DFT results

compound & space group & method & energy of formation [eV per atom] \\
\hline
Sn$_3$Ca$_2$Sr$_5$N$_2$ & Cmmm, #65 & r2SCAN & -0.85 \\
Pu$_2$LaBa$_3$O$_9$ & C2/m, #12 & r2SCAN & -3.26 \\
Ga$_3$Ru$_8$Fe$_4$Ge & R$\bar{3}$m, #166 & r2SCAN & -0.23 \\
BaIn2Sn2 & I4/mmm & r2SCAN & -0.41 \\
Zr$_2$HfSb$_2$ & P4/mbm, #127 & r2SCAN & -0.68 \\
AlInMgO$_4$ & P4$_1$22, #91 & r2SCAN & -2.64 \\
Ti$_3$BBi & P6$_3$/mmc, #194 & r2SCAN & -0.40 \\
RhS2 & Pnma & r2SCAN & -0.57 \\
In$_2$Ca$_5$As & I4/mcm, #140 & r2SCAN & -0.64 \\
Ti & P63/mmc & r2SCAN & 0.06 \\
Pd$_9$CoTi$_2$ & P4/mmm, #123 & r2SCAN & -0.45 \\
Au$_6$MgY$_5$ & Immm, #71 & r2SCAN & -0.86 \\
MgFe5Rh6 & Immm & r2SCAN & -0.31 \\
Cr$_3$NiLi$_2$O$_8$ & R$\bar{3}$m, #166 & r2SCAN+U & -2.01 \\
GaAuS$_2$ & Fdd2, #43 & r2SCAN & -0.47 \\
GaIn$_2$RhSc$_3$Ge$_2$ & Amm2, #38 & r2SCAN & -0.74 \\